Calculated properties

GGA-PBEsol gives WIrCo$_{2}$ (Amm2, orthorhombic) a net magnetic moment μ of 0.16 Bohr magnetons per atom.
GGA-PBEsol gives VNiGe (P$\bar{6}$m2, hexagonal) a density of states within about 0.4 eV of the Fermi energy of 1.067 states/eV per atom.
SevenNet-l3i5 (machine-learned potential) gives LaPt4 (I4/mmm) a cell volume per atom of 19.8 A^3/atom.
PBEsol+DMFT predicts that VPt$_{4}$ (I4/m, tetragonal) has a max. long-lived d moment (PM state) of 0.363 μB, a highest instantaneous on-site magnetic moment of the d electrons of 1.922 μB and a quasi-particle mass in units of the bare band mass of 1.106.
MS-B86bl predicts that TiNbC (P-3m1) (2 + 2 superlattice) has a density of states within about 0.4 eV of the Fermi energy of 0.761 states/eV per atom.
HSE06+BSE predicts that KCuC2 (P42/mmc) has a median optical transition energy of 3.809 eV.
SCAN+rVV10 gives MoTeSeF (P2/m, monoclinic) (1/1 superlattice) (remark: doubtful: it includes the strain energy of another functional's geometry) a heat of formation of -0.72 eV atom⁻¹.
r²SCAN+D3(BJ) predicts that a sheet of Mg2Ga2S5 (two layers, parallel, S over S) has a binding energy per unit area between the two layers of 0.171 J/m².
GGA-PBEsol gives Nb$_{2}$B$_{3}$ (Cmcm, orthorhombic) a ρ$_{calc}$ of 7.305 g cm⁻³, an average nearest-neighbor distance of 2.041 Å, a unit-cell parameter a of 3.280 Å, a unit-cell parameter b of 19.42 Å, a c of 3.115 Å and an average distance between Nb and its 7 nearest neighbours of 2.413 Å.
GGA-PBEsol gives TiCo$_{2}$Al$_{2}$ (R3m, rhombohedral) a unit-cell parameter a of 2.740 Å, a c of 29.98 Å, a ρ$_{calc}$ of 5.613 g cm⁻³, an average nearest-neighbor distance of 2.465 Å and an average distance between Co and its 12 nearest neighbours of 2.606 Å.
optB88-vdW gives YScC$_{3}$N$_{6}$ (P2$_{1}$/m, monoclinic) (2/2 superlattice) (remark: doubtful: it includes the strain energy of another functional's geometry) a heat of formation of -0.90 eV atom⁻¹.
MACE-MPA-0 (machine-learned potential) predicts that MoCr5AlGa (P-4m2) (2 + 2 superlattice) has a cell volume per atom of 12.8 A^3/atom.
GGA-PBEsol predicts that Ni$_{6}$SnSb (R$\bar{3}$m, rhombohedral) (2/2 superlattice) has a heat of formation of -0.22 eV atom⁻¹.
MACE-MPA-0 (machine-learned potential) gives Cr$_{3}$Fe$_{3}$N$_{2}$ (P321, trigonal) (1/1 superlattice) a heat of formation of -0.16 eV atom⁻¹.
OFR2 gives ordered In$_{0.25}$Ga$_{0.25}$Al$_{0.5}$Sb$_{0.5}$As$_{0.5}$ (P222, orthorhombic) (2/2 superlattice) (remark: doubtful: it includes the strain energy of another functional's geometry) a heat of formation of 0.01 eV atom⁻¹.
MS2 predicts that Nb$_{2}$CoIrSi$_{2}$ (P$\bar{4}$m2, tetragonal) (1/1 superlattice) (remark: doubtful) has an electron effective mass of 0.23 m0.
GGA-PBEsol gives RuInSn (P4/nbm, tetragonal) (2/2 superlattice) a cell volume per atom of 19.9 A^3/atom.
rSCAN predicts that NbWIr6 (P-3m1) (2 + 2 superlattice) (remark: doubtful: it includes the strain energy of another functional's geometry) has a heat of formation of -0.51 eV atom⁻¹.
r2SCAN meta-GGA predicts that VCrB2 (Amm2) (1 + 1 superlattice) has a cell volume per atom of 8.6 A^3/atom.
rev-vdW-DF2 gives 1T-ZrTe2 (P-3m1) a density of states within about 0.4 eV of the Fermi energy of 0.355 states/eV per atom.
PBEsol+DMFT predicts that a nanosheet of Ni$_{2}$SnTe$_{2}$ (two monolayers stacked with a 180° twist, tellurium above tin) has a max. long-lived d moment (PM state) of 0.070 μB, a highest instantaneous on-site magnetic moment of the d electrons of 0.982 μB and a quasi-particle mass in units of the bare band mass of 1.183.
GGA-PBEsol predicts that ordered CuCNSe$_{0.5}$S$_{0.5}$ (Pm, monoclinic) (1/1 superlattice) (remark: doubtful) has an electron effective mass of 1.69 m0.
HSE06 hybrid DFT predicts that a nanosheet of SnAt$_{2}$ has a theoretical smallest direct gap of 2.616 eV.
DFT-LDA gives U2AsPS2 (P4/nmm) (1 + 1 superlattice) a net magnetic moment μ of 0.67 Bohr magnetons per atom.
PET-MAD-S 1.6 (machine-learned potential) predicts that Sr$_{2}$Ag$_{2}$AsBi (P3m1, trigonal) has a cell volume per atom of 27.5 A^3/atom.
r2SCAN meta-GGA gives Nb2Co (I4/mcm) a density of states within about 0.4 eV of the Fermi energy of 0.946 states/eV per atom.
MACE-MPA-0 (machine-learned potential) predicts that Hf$_{2}$Sn (I4/mmm, tetragonal) has a cell volume per atom of 21.6 A^3/atom.
HSE06 hybrid DFT gives Ga2SSeTe (Cc, monoclinic) an average distance between Ga and its 4 nearest neighbours of 2.463 Å.
r2SCAN meta-GGA predicts that FeCo$_{2}$Ir$_{2}$ZnGa$_{2}$ (P4mm, tetragonal) (1/1 superlattice) has a heat of formation of -0.29 eV atom⁻¹.
PET-MAD-S 1.6 (machine-learned potential) predicts that TiV3 (P4/nmm) has a bulk modulus of 113 GPa.
r2SCAN meta-GGA gives PtNiGe (P4/nmm, tetragonal) a heat of formation of -0.39 eV atom⁻¹.
r2SCAN meta-GGA gives gallium (Cmcm, orthorhombic) a density of states within about 0.4 eV of the Fermi energy of 0.316 states/eV per atom.